| Formula | Case | Theory | Remark | Result |
|---|---|---|---|---|
| Hf0.5Zr0.5O2:Sn (Pca2₁, Sn on 6.25% of cation sites) | (001) film at +2% biaxial strain, one quasi-random Hf15Zr15Sn2O64 cell, uniform polarization reversal with the polar and spacer layers swapping roles | r2SCAN | not checked against measurements | polarisation switching barrier 5.3 meV per formula unit; energy difference between the reversed and initial states at fixed dopant positions 0.0 meV per formula unit; c-axis spontaneous polarization, half the polarization change on switching 38.7 μC cm⁻² |
| polar orthorhombic (Pca21) Hf0.5Zr0.5O2 with Zn on 3.12% of the cation sites and W on 3.12% of the cation sites | stress-free, one quasi-random Hf15Zr15ZnWO64 cell, lowest unconstrained path found for polarization reversal in 32 formula units | PBEsol | not checked against measurements | polarisation switching barrier 38.0 meV per formula unit |
| wurtzite Al0.75Sc0.25N with As on 4.17% of the anion sites | stress-free, one quasi-random Al36Sc12N46As2 cell, uniform polarization reversal through the layered hexagonal structure | r2SCAN+rVV10 | not checked against measurements | polarisation switching barrier 206.6 meV per formula unit; energy difference between the reversed and initial states at fixed dopant positions 41.3 meV per formula unit; c-axis spontaneous polarization, half the polarization change on switching 111.7 μC cm⁻² |
| polar Pca2₁ ZrO2 containing Pr on 6.25% of cation sites together with compensating O-site vacancies on 1.56% of O sites | stress-free, one quasi-random Zr30Pr2O63 cell, uniform polarization reversal with the polar and spacer layers swapping roles | r2SCAN | not checked against measurements | polarisation switching barrier 33.7 meV per formula unit; energy difference between the reversed and initial states at fixed dopant positions 22.0 meV per formula unit; c-axis spontaneous polarization, half the polarization change on switching 43.5 μC cm⁻² |